Computed values

trigonal RbS (P3₁21, #152) by r2SCAN+rVV10 → net magnetization 0.00 μB per atom
Cs2HgZnF6 (P-6m2) by DFT-HSE06 → calculated smallest direct band-gap energy Eg,dir 4.45 eV
MgV2O6 (I4/mmm) by r2SCAN+U → theoretical density 1.49 g/cm³
tetragonal InAlTe₂ (I4/mcm, #140) by DFT-r2SCAN → theoretical density 5.27 g/cm³, decomposition energy (negative if stable) 9 meV atom⁻¹, atomisation energy per atom 3.10 eV atom⁻¹